orthorhombic Sr3MgGe2 in #72; r2SCAN; centroid of the Sr-projected phonon DOS 99 cm^-1; centroid of the Mg-projected phonon DOS 199 cm^-1; centroid of the Ge-projected phonon DOS 121 cm^-1
tetragonal potassium tetrafluoroargentate(III) in #140, hole carriers; HSE06+SOC; Seebeck coefficient S at T = 300 K and doping concentration 1e+18 cm⁻³ 706 μV/K; Seebeck coefficient S at T = 300 K and doping concentration 1e+19 cm⁻³ 508 μV/K; Seebeck coefficient S at T = 300 K and doping concentration 1e+20 cm⁻³ 314 μV/K; Seebeck coefficient S at T = 300 K and doping concentration 1e+21 cm⁻³ 156 μV/K
rhombohedral InGaO3 in #148, at 600 K; r2SCAN; median heat-carrier MFP 37 nm; κ-weighted median phonon speed 3.4 km s⁻¹; median heat-carrier lifetime 8.5 ps
tetragonal Ba3ZnON2 in #123; HSE06+SOC; n_i at 600 K 8.2e+14 cm^-3; n_i at 900 K 8.9e+16 cm^-3
hexagonal DyPdIn in #189; r2SCAN; ω_p (E ∥ a) 2.9 eV; ω_p (E ∥ c) 5.1 eV
rhombohedral YBiO3 in #161; r2SCAN; average on-site IFC (Y) 237 N/m; average on-site IFC (Bi) 195 N/m; average on-site IFC (O) 138 N/m
Mg4ZrN4 in P-1, at 300 K; r2SCAN; wavenumber below which vibrational modes carry 50% of the heat current 67 cm^-1; wavenumber below which vibrational modes carry 90% of the heat current 174 cm^-1
PdO2 in P63mc; r2SCAN+rVV10 (remark: without LO-TO splitting); top zone-centre optical mode 617 cm^-1
orthorhombic Ca3SnH2 in #63; r2SCAN; highest phonon frequency ω_max 1129 cm^-1; highest zone-center longitudinal optical phonon frequency 1129 cm^-1; centroid of the phonon DOS 423 cm^-1; first-moment Debye temperature 811 K; largest phonon DOS gap 620 cm^-1; zero-point energy 78.7 meV per atom
monoclinic lithium hexahydroxostannate in #14; r2SCAN; rms displacement u_rms of O along [100] at T = 298 K 0.101 angstrom; u_rms(O) along b at 298 K 0.109 angstrom; r.m.s. amplitude of thermal vibration of O along the c-axis at T = 298 K 0.105 angstrom; rms displacement u_rms of H along [100] at T = 298 K 0.159 angstrom; u_rms(H) along b at 298 K 0.161 angstrom; r.m.s. amplitude of thermal vibration of H along the c-axis at T = 298 K 0.158 angstrom
orthorhombic AgAlTeS in #24, mobile electrons; r2SCAN+SOC; Seebeck coefficient S at T = 300 K and doping concentration 1e+18 cm⁻³ -305 μV/K; Seebeck coefficient S at T = 300 K and doping concentration 1e+19 cm⁻³ -130 μV/K; Seebeck coefficient S at T = 300 K and doping concentration 1e+20 cm⁻³ -36 μV/K
trigonal ordered W0.5Mo0.5Se0.5S1.5 in #156, at 600 K; r2SCAN+rVV10; a-axis lattice thermal conductivity 53 W/(m·K); lattice thermal conductivity along the b axis 53 W/(m·K); lattice thermal conductivity along the c axis 0.69 W/(m·K)
monoclinic AgPdZr2F11 in #12; r2SCAN (remark: has imaginary modes); highest phonon frequency ω_max 646 cm^-1; highest zone-center longitudinal optical phonon frequency 646 cm^-1
orthorhombic BaSn2S5 in #56, mobile electrons; HSE06+SOC; Seebeck coefficient S at T = 600 K and doping concentration 1e+18 cm⁻³ -493 μV/K; Seebeck coefficient S at T = 600 K and doping concentration 1e+19 cm⁻³ -300 μV/K; Seebeck coefficient S at T = 600 K and doping concentration 1e+20 cm⁻³ -143 μV/K; Seebeck coefficient S at T = 600 K and doping concentration 1e+21 cm⁻³ -77 μV/K
cubic NaDyPd6O8 in #200, at 300 K; r2SCAN; wavenumber below which vibrational modes carry 50% of the heat current 63 cm^-1; wavenumber below which vibrational modes carry 90% of the heat current 170 cm^-1
monoclinic LaYCrN4 in #11, hole carriers; r2SCAN+SOC; Seebeck coefficient S at T = 300 K and doping concentration 1e+18 cm⁻³ 612 μV/K; Seebeck coefficient S at T = 300 K and doping concentration 1e+19 cm⁻³ 414 μV/K; Seebeck coefficient S at T = 300 K and doping concentration 1e+20 cm⁻³ 221 μV/K; Seebeck coefficient S at T = 300 K and doping concentration 1e+21 cm⁻³ 67 μV/K
tetragonal YAgTe2 in #113, mobile electrons; HSE06+SOC; maximum S²σ/τ at 300 K for abs(S) ≥ 100 μV/K 9.2 ×10¹⁰ W/(m K² s); maximum S²σ/τ at 600 K for abs(S) ≥ 100 μV/K 40 ×10¹⁰ W/(m K² s)
rhombohedral Ga7S10 in #155, hole carriers; HSE06+SOC (remark: The holes are so heavy that they may hop rather than move in bands, which the calculation assumes); Seebeck coefficient S at T = 600 K and doping concentration 1e+18 cm⁻³ 773 μV/K; Seebeck coefficient S at T = 600 K and doping concentration 1e+19 cm⁻³ 575 μV/K; Seebeck coefficient S at T = 600 K and doping concentration 1e+20 cm⁻³ 376 μV/K; Seebeck coefficient S at T = 600 K and doping concentration 1e+21 cm⁻³ 182 μV/K
tetragonal LuAu4 in #87; r2SCAN; energy below which phonons contribute half of the electrical resistivity at 77 K 8.3 meV
orthorhombic KMgPO4·6H2O in #31; r2SCAN; n_a 1.494; refractive index for light polarized along the b axis 1.496; index of refraction for c-polarized light 1.490
orthorhombic BaY2S4 in #62; r2SCAN+rVV10; ΔH_f -2.5 eV per atom
orthorhombic CdSb2 in #33; r2SCAN+rVV10 and r2SCAN; elastic stiffness C11 59.9 GPa; elastic stiffness C12 30.8 GPa; elastic stiffness C13 29.8 GPa; elastic stiffness C22 56.0 GPa; elastic stiffness C23 33.4 GPa; elastic stiffness C33 56.7 GPa
monoclinic Ag2ZnSnTe3S in #8, hole carriers; r2SCAN+SOC (remark: The undoped crystal's own electrons and holes change the coefficient by 10 μV/K or more up to 10¹⁹ per cm³ at 300 K, up to 10²⁰ at 600 K and up to 10²⁰ at 900 K, and the second set's often at heavier doping and lower temperature too. Those values, of which some even have their sign reversed, hang on the gap, and on giving electrons and holes the same relaxation time. r2SCAN usually makes a gap too narrow. HSE06 gives these bands a gap of 0.39 eV); Seebeck coefficient S at T = 600 K and doping concentration 1e+18 cm⁻³ -28 μV/K; Seebeck coefficient S at T = 600 K and doping concentration 1e+19 cm⁻³ 55 μV/K; Seebeck coefficient S at T = 600 K and doping concentration 1e+20 cm⁻³ 204 μV/K; Seebeck coefficient S at T = 600 K and doping concentration 1e+21 cm⁻³ 88 μV/K
beta-GaS in P63/mmc, electrons; r2SCAN+SOC; maximum S²σ/τ at 300 K 16 ×10¹⁰ W/(m K² s); maximum S²σ/τ at 600 K 45 ×10¹⁰ W/(m K² s); maximum S²σ/τ at 900 K 83 ×10¹⁰ W/(m K² s)